Calculated properties

Within HSE06 hybrid DFT, a Pd_Ge center in diamond-cubic germanium (in its lowest form at each charge) (remark: a charge isn't stable at this strain) is found to have a change in formation energy at -2% biaxial strain in the (001) plane in the most favourable orientation (charge +1, Fermi level at the valence band top) of -94 meV, a change in formation energy at +2% biaxial strain in the (001) plane in the most favourable orientation (charge +1, Fermi level at the valence band top) of 87 meV and a change in formation energy at -1% strain under uniaxial stress along [110] in the most favourable orientation (charge +1, Fermi level at the valence band top) of 35 meV.
Within RPBE-D3//r2SCAN+rVV10, PH3 adsorbed on low-cristobalite SiO2(101) with a surface OCH3 density of 4.9 nm⁻² (coverage 0.61 per nm², intact) (remark: not checked against measurements) is found to have an adsorption energy (negative if bound) of -0.16 eV.
Within DD-r2SCAN, P_Si-O_i in β-silicon nitride (P63/m, no. 176) (net spin 0 μB at charge +1 and 1 μB at charge 0, in a metastable form at charge 0) (remark: the pair isn't bound at some charges; such values missed their lab check) is found to have a relaxation energy (charge +1, from the geometry of charge 0) of 1.95 eV, a Huang Rhys factor (charge +1, from the geometry of charge 0) of 30, an effective phonon energy (charge +1, along the +1/0 configuration coordinate) of 61 meV, a relaxation energy (charge 0, from the geometry of charge +1) of 1.54 eV, a Huang Rhys factor (charge 0, from the geometry of charge +1) of 23 and an effective phonon energy (charge 0, along the +1/0 configuration coordinate) of 61 meV.
Vanadium on the Zn site in zinc telluride (F-43m, no. 216) was studied in DD-RSH-CAM (remark: a charge may not be stable; this method missed its lab check), where its lowest stable charge equals -1 e.